Computed values

Task: estimate the Eliashberg theory (on r2SCAN's linear response, with PBEsol's spin-orbit correction) result for MoSi4W in P4/mmm.
Answer: Sommerfeld coefficient γ in r2SCAN, with any correction for spin-orbit coupling 1.02 mJ/(mol K²), superconducting temperature by anisotropic Eliashberg theory in r2SCAN, with any correction for spin-orbit coupling 0.0 K, electron-phonon coupling λ 0.09, superconducting temperature by isotropic Eliashberg theory 0.0 K, product of λ and the phonons' mean square energy in r2SCAN, with any correction for spin-orbit coupling 111 meV² and logarithmic mean energy of the phonons that couple in r2SCAN, with any correction for spin-orbit coupling 28.8 meV